Calculated properties

* polar orthorhombic (Pca21) Hf0.5Zr0.5O2 with Sr on 3.12% of the cation sites and compensating vacancies on 1.56% of the O sites, clamped to the polar phase's (001) plane at -2% biaxial strain, in its own lowest orientation, one quasi-random Zr16Hf15SrO63 cell: HSE06 on r2SCAN+rVV10 geometries (remark: not checked against measurements) energy referenced to the polar Pca21 film -27.3 meV per formula unit
* antipolar orthorhombic (Pbca) ZrO2 doped with 6.25 cat.% Ga, charge-compensated by oxygen vacancies on 1.56% of the O sites, epitaxially strained to the (001) plane of the polar phase at -1% biaxial strain, in its own lowest-energy orientation, single Zr30Ga2O63 SQS: GGA-PBEsol (remark: not checked against measurements) energy referenced to the polar Pca21 film -0.9 meV per formula unit
* polar orthorhombic (Pca21) HfO2 with Ca on 6.25% of the cation sites and compensating vacancies on 3.12% of the O sites, clamped to the polar phase's (111) plane at 0% biaxial strain, in its own lowest orientation, one quasi-random Hf30Ca2O62 cell: DFT-LDA (remark: not checked against measurements) energy referenced to the polar Pca21 film 0.0 meV per formula unit
* antipolar orthorhombic (Pbca) Hf0.5Zr0.5O2 with Be on 3.12% of the cation sites and compensating vacancies on 1.56% of the O sites, clamped to the polar phase's (111) plane at -2% biaxial strain, in its own lowest orientation, one quasi-random Zr16Hf15BeO63 cell: DFT-LDA (remark: not checked against measurements) energy referenced to the polar Pca21 film -14.3 meV per formula unit
* antipolar orthorhombic (Pbca) Hf0.5Zr0.5O2 with Ba on 3.12% of the cation sites and compensating vacancies on 1.56% of the O sites, clamped to the polar phase's (001) plane at -3% biaxial strain, in its own lowest orientation, one quasi-random Zr16Hf15BaO63 cell: r²SCAN (remark: not checked against measurements) energy referenced to the polar Pca21 film -83.1 meV per formula unit
* La-doped tetragonal (P42/nmc) HfO2 with La on 6.25% of cation sites and compensating vacancies on 1.56% of O sites, epitaxially strained to the (111) plane of the polar phase at +3% biaxial strain, in its own lowest-energy orientation, single Hf30La2O63 SQS: DFT-LDA (remark: the same calculation in r2SCAN+rVV10 missed its lab check; the tetragonal cell is distorted, and is tetragonal only on average) energy referenced to the polar Pca21 film -7.8 meV per formula unit
* Sc-doped polar orthorhombic Hf0.5Zr0.5O2 (Pca2₁) with Sc on 12.5% of cation sites and charge-compensating vacancies on 3.12% of O sites, epitaxially strained to the (001) plane of the polar phase at -2% biaxial strain, in its own lowest-energy orientation, single Hf14Zr14Sc4O62 SQS: r2SCAN+rVV10 (remark: not checked against measurements; the polar phase is strongly distorted) energy referenced to the polar Pca21 film -24.4 meV per formula unit